DFT results

Within GGA-PBEsol, Mo4TaW (space group Cmmm, #65) is found to have a room-temperature resistivity of 5.6 micro-ohm cm.

Within GGA-PBEsol, AuCuSr2 (space group Fm-3m, #225) is found to have a room-temperature resistivity of 15.6 micro-ohm cm.

Within r²SCAN, InMgZr2 (space group Pmmm, #47) is found to have a room-temperature resistivity of 26.5 micro-ohm cm.

In2NiPd (space group Fm-3m, #225) was studied in GGA-PBEsol, where its room-temperature resistivity equals 11.6 micro-ohm cm.

Within r²SCAN, RhSn2 (space group I4/mcm, #140) is found to have a room-temperature resistivity of 18.6 micro-ohm cm.

GaNiPd (space group P4/nmm, #129) was studied in r²SCAN, where its room-temperature resistivity equals 10.2 micro-ohm cm.

Within GGA-PBEsol, BaGaZn (space group Imm2, #44) (in the unit cell of SrZnGa) is found to have a room-temperature resistivity of 101.2 micro-ohm cm.

Within GGA-PBEsol, Pd3B2 (space group R-3c) is found to have a room-temperature resistivity of 17.2 micro-ohm cm.

Within GGA-PBEsol, CaHfPt2 (space group P4/mmm, #123) is found to have a room-temperature resistivity of 14.3 micro-ohm cm.

La3S2Te (space group P-3m1, #164) was studied in r²SCAN, where its room-temperature resistivity equals 44.8 micro-ohm cm.

Within r²SCAN, COZr2 (space group Pmma, #51) (in the unit cell of Zr2CN) is found to have a room-temperature resistivity of 38.9 micro-ohm cm.

Within r²SCAN, GeNbTi (space group I4/mmm, #139) is found to have a room-temperature resistivity of 25.3 micro-ohm cm.